Crystal, Space group, Case, Functional, Remark, Result
PdSb2S4, "P21/c, monoclinic", electrons, HSE06 with spin–orbit coupling, -, Seebeck coefficient S at T = 600 K and doping concentration 1e+18 cm⁻³ -714 μV K⁻¹; Seebeck coefficient S at T = 600 K and doping concentration 1e+19 cm⁻³ -516 μV K⁻¹; Seebeck coefficient S at T = 600 K and doping concentration 1e+20 cm⁻³ -320 μV K⁻¹; Seebeck coefficient S at T = 600 K and doping concentration 1e+21 cm⁻³ -136 μV K⁻¹
ordered GaSb0.5P0.5, "P-4m2, tetragonal", -, r²SCAN and r²SCAN+rVV10, -, "ωLO,max 345 cm⁻¹"
BaCuGaF6, "C2, monoclinic", holes, HSE06 with spin–orbit coupling, "The holes are so heavy that they may hop rather than move in bands, which the calculation assumes", maximum PF/τ at 300 K 4.8 ×10¹⁰ W/(m K² s); maximum PF/τ at 600 K 3.3 ×10¹⁰ W/(m K² s); maximum PF/τ at 900 K 2.4 ×10¹⁰ W/(m K² s)
Na8HfSb4, "Fd-3m, cubic", -, r²SCAN+rVV10, -, maximum phonon frequency 216 cm⁻¹; highest longitudinal-optic mode frequency at the Brillouin zone centre 216 cm⁻¹; phonon band centre 122 cm⁻¹; Debye temperature from the mean lattice vibrational frequency 234 K; largest gap in the vibrational density of states (VDOS) 9 cm⁻¹; zero-point energy 22.6 meV per atom
AuInGeS3, Cmcm, holes, r²SCAN with spin–orbit coupling, "The undoped crystal's own electrons and holes change the coefficient by 10 μV/K or more up to 10¹⁸ per cm³ at 900 K, and the second set's often at heavier doping and lower temperature too. Those values hang on the gap, and on giving electrons and holes the same relaxation time. r2SCAN usually makes a gap too narrow. HSE06 gives these bands a gap of 1.23 eV", Seebeck coefficient S at T = 300 K and doping concentration 1e+18 cm⁻³ 482 μV K⁻¹; Seebeck coefficient S at T = 300 K and doping concentration 1e+19 cm⁻³ 286 μV K⁻¹; Seebeck coefficient S at T = 300 K and doping concentration 1e+20 cm⁻³ 107 μV K⁻¹; Seebeck coefficient S at T = 300 K and doping concentration 1e+21 cm⁻³ 21 μV K⁻¹
ordered MgSn0.5Si0.5P2, "I-4, tetragonal", -, r2SCAN, -, elastic tensor component C16 -1.0 GPa
LiScSiO4, Pnma, electrons, HSE06 with spin–orbit coupling, -, Seebeck coefficient S at T = 600 K and doping concentration 1e+18 cm⁻³ -719 μV K⁻¹; Seebeck coefficient S at T = 600 K and doping concentration 1e+19 cm⁻³ -521 μV K⁻¹; Seebeck coefficient S at T = 600 K and doping concentration 1e+20 cm⁻³ -330 μV K⁻¹; Seebeck coefficient S at T = 600 K and doping concentration 1e+21 cm⁻³ -172 μV K⁻¹
ordered Hg0.5Cd0.5O, "C2/m, monoclinic", electrons, HSE06 with spin–orbit coupling, -, maximum PF/τ at 300 K 2.8 ×10¹⁰ W/(m K² s); maximum PF/τ at 600 K 7.7 ×10¹⁰ W/(m K² s); maximum PF/τ at 900 K 14 ×10¹⁰ W/(m K² s)
Ag3AsO4, "C2/c, monoclinic", holes, HSE06 with spin–orbit coupling, -, Seebeck coefficient S at T = 600 K and doping concentration 1e+18 cm⁻³ 710 μV K⁻¹; Seebeck coefficient S at T = 600 K and doping concentration 1e+19 cm⁻³ 511 μV K⁻¹; Seebeck coefficient S at T = 600 K and doping concentration 1e+20 cm⁻³ 314 μV K⁻¹; Seebeck coefficient S at T = 600 K and doping concentration 1e+21 cm⁻³ 126 μV K⁻¹
NaLuCl4, Pbcn, -, r²SCAN+rVV10, -, isochoric specific heat capacity (298 K) 0.417 kJ/(kg K)
B19 VPt, -, -, r2SCAN, -, mean on-site force constant Φii of V 154 N/m; mean on-site force constant Φii of Pt 214 N/m
KSr(CO3)F, "P-6m2, hexagonal", -, r2SCAN, has imaginary modes, min. phonon freq. (imag. as negative) -43 cm⁻¹; maximum phonon frequency 1519 cm⁻¹; highest longitudinal-optic mode frequency at the Brillouin zone centre 1519 cm⁻¹
MnPS3, "C2/m, monoclinic", -, r²SCAN+rVV10, -, mean on-site force constant Φii of Mn 68 N/m; mean on-site force constant Φii of P 380 N/m; mean on-site force constant Φii of S 153 N/m
BaSn3O4, "P-62c, hexagonal", holes, HSE06 with spin–orbit coupling, -, maximum PF/τ at 300 K 8.4 ×10¹⁰ W/(m K² s); maximum PF/τ at 600 K 20 ×10¹⁰ W/(m K² s); maximum PF/τ at 900 K 28 ×10¹⁰ W/(m K² s)
La2(CN2)NCl, Cmmm, -, r2SCAN, -, "wavenumber of the most intense infrared band 2091 cm⁻¹; integrated IR intensity (strongest peak) 3823 km/mol; combined IR intensity of all vibrational modes 10799 km/mol; ωLO,max 2164 cm⁻¹"
Ag2ReCl6, R-3, -, r²SCAN+rVV10 and HSE06, -, "wavenumber of the most intense infrared band 304 cm⁻¹; integrated IR intensity (strongest peak) 547 km/mol; combined IR intensity of all vibrational modes 1203 km/mol; ωLO,max 333 cm⁻¹"